trigonal Tl2Lu2CdTe5 in P3m1, #156 / HSE / net magnetic moment μ: 0.00 μ_B/atom
InGaSeS in P-3m1 / HSE06+D3 / net magnetic moment μ: 0.00 μ_B/atom
tetragonal RbCr2OF5 in I4_1md, #109 / r2SCAN+U / net magnetic moment μ: 0.00 μ_B/atom
orthorhombic Tl2Au4S3 in Pmmn, #59 / r²SCAN / net magnetic moment μ: 0.00 μ_B/atom
monoclinic Na3La3Mo20S46 in Pm, #6 / r2SCAN+rVV10 / net magnetic moment μ: 0.00 μ_B/atom
hexagonal Hf3Cu4Ge2 in P-62m, #189 / r²SCAN / net magnetic moment μ: 0.00 μ_B/atom
Sr5In3 in I4/mcm / GGA-PBE / net magnetic moment μ: 0.00 μ_B/atom
trigonal BaSr2F6 in P-3m1, #164 / HSE / net magnetic moment μ: 0.00 μ_B/atom